DFT results

Crystal, Symmetry, Theory, Volume [Å³/atom]
GaBNP, Pmc21, LDA, 11.6